DFT results

Calculations on AlCo5Zr2B2(100) surface (P4/mbm) with r²SCAN yield a surface energy of 2.62 J/m2. With r²SCAN, we obtain for Co2LuB2(116) surface (I4/mmm) (no spin) a surface energy of 2.39 J/m2. With r²SCAN, we obtain for Cd16AuGe8Si8P31(011) surface (P1) a surface energy of 0.77 J/m2. Calculations on the (331) surface of La2Ce2O7 (Fd-3m) with r2SCAN+rVV10 (remark: may be polar) yield a surface energy of 1.24 J/m2. With r2SCAN+rVV10, we obtain for CrTlS2(0001) surface (R-3m) a surface energy of 0.32 J/m2. Calculations on Ti5Si3C(11-21) surface (P6_3/mcm) with r²SCAN yield a surface energy of 2.41 J/m2. With GGA-PBEsol, we obtain for the (010) surface of Sc15Ru8IrPt7Si (Cm) a surface energy of 1.94 J/m2. Calculations on the (010) surface of MoCd7As16 (I222) with r²SCAN yield a surface energy of 0.46 J/m2. With r²SCAN, we obtain for Ni15TiSi4(112) surface (P4/mmm) (no spin) a surface energy of 2.49 J/m2. With r2SCAN+rVV10, we obtain for LiBiO4H2(110) surface (C2/c) a surface energy of 0.55 J/m2. With r²SCAN, we obtain for Bi2Hf3N2(0001) surface (R-3m) a surface energy of 0.06 J/m2. With r2SCAN+rVV10, we obtain for L12 AgCu3(111) surface a surface energy of 1.58 J/m2.